Simulation summary

crystal; method; remark; reaction enthalpy at 298 K [kJ/mol]
gas-phase formation of Ti(CH₃)₄ and Al(CH₃)₂Cl from Ti(CH₃)₃Cl and Al(CH₃)₃ via ligand exchange; PBE0-D3(BJ)//ωB97X-D3(BJ); not checked against measurements; 31.9
the gas-phase protolysis Zr(OH)2F2 + H2O → Zr(OH)3F + HF; CCSD(T)//ωB97X-D3(BJ); the same calculation in ωB97M-V missed its lab check on transition metals' reaction enthalpies; 47.4